crystal, theory, remark, thermochemical threshold energy at 0 K [eV]
dissociative electron attachment to gas-phase AlBrI2 yielding Br⁻ and AlI2, ωB97M-V//ωB97X-D3(BJ), not checked against measurements, 0.87